Calculated properties

At the r²SCAN+rVV10 level, LiBaCuSnS4 in I-4 shows a volume of 23.1 Å³/atom.
At the r2SCAN meta-GGA level, Al2 Mo1 Os3 in No. 164 shows a root-mean-square Fermi velocity of 3.37 10⁵ m/s, a plasma frequency along a of 1.91 eV, a plasma frequency along b of 1.91 eV and a plasma frequency along c of 1.89 eV.
According to r2SCAN meta-GGA, Li1 N5 Ta3 Ti1 in No. 12 has a density of 11.09 g/cm³, a cohesive energy of 6.85 eV/atom and a states at Fermi level of 0.073 per eV per atom.
At the r2SCAN meta-GGA level, Sr4ON in P2/m shows a net magnetic moment of 0.00 μB/atom.